Calculated properties

La2PdZn (P2_1/m, monoclinic), substitutional Al impurity at the Zn site (Al_Zn), 1 in every 8 substituted; optB88-vdW (remark: doubtful: it includes the strain energy of another functional's geometry); ΔE_sub: 0.04 eV
Ag2S3 (Fdd2, orthorhombic); r2SCAN+D4; volume per atom: 22.6 Å³ per atom
AuSnSb2 (Cmmm, orthorhombic), (100) surface plane, film thickness 8.8 Å; LDA; computed band gap: 0.00 eV
Rb2Na3Br5 (C2/m); LDA; CBM effective mass: 0.33 m_0
LaFeCoB2 (I-4m2, tetragonal); r2SCAN (remark: doubtful: the average over energy may be far from the value at the Fermi level itself, and can even change the other way); N(E) within ~0.4 eV of EF: 0.547 states/eV per atom
BaCa2P2 (P-3m1, trigonal), (10-11) surface plane, film thickness 10.8 Å; HISS; computed Eg (direct): 2.553 eV
ZrPdIn5 (P4/mmm); r2SCAN; lattice parameter a: 4.652 Å; unit-cell edge length c: 7.168 Å
SrCaHf2O6 (Imm2), Nb substituting for Hf, 1 in 6; r2SCAN; lattice parameter a: 5.757 Å; b-axis length: 7.994 Å; unit-cell edge length c: 5.736 Å; mean dopant-site bond length (CN = 6): 2.059 Å; relative variation of the volume per atom: -0.538 %
KLaFe2O6 (P4/mmm, tetragonal), neutral La-on-K antisite defect (La_K), 40-atom simulation cell; HISS; maximum site-projected spin moment: 3.844 μ_B
ordered Hf0.5Zr0.5N (P-6m2, hexagonal), (11-20) surface plane, film thickness 6.3 Å; r2SCAN; N(E) within ~0.2 eV of EF: 0.461 states/eV per atom
cubic Zn3N2, substitutional Al impurity at the Zn site (Al_Zn), 1 in every 24 substituted; r2SCAN (remark: doubtful); ΔE_sub: -1.73 eV
Ta2VRu5 (Pbam, orthorhombic), (100) surface plane, film thickness 8.0 Å; r2SCAN+SOC (remark: doubtful: it includes the strain energy of another functional's geometry); surface energy σ: 3.15 J m-2
CaMg2Cu4, slab model of the (100) surface, slab thickness of about 13 Å, indexed in the ordered cell, Cu atoms nearest the surface replaced with Ag; r2SCAN; WF: 3.88 eV
Na2Tl3Br5 (C2/m, monoclinic); GAM (remark: doubtful: it includes the strain energy of another functional's geometry); E_form: -1.23 eV atom⁻¹
Ga3Al2P4Sb (R3m, rhombohedral), (11-20) surface plane, film thickness 5.9 Å; LDA (remark: doubtful: it includes the strain energy of another functional's geometry); surface energy σ: 0.91 J m-2
Y3Se2 (R-3c, rhombohedral), (10-11) surface plane, film thickness 5.7 Å; HSE06 (remark: doubtful: it includes the strain energy of another functional's geometry); surface energy σ: 0.77 J m-2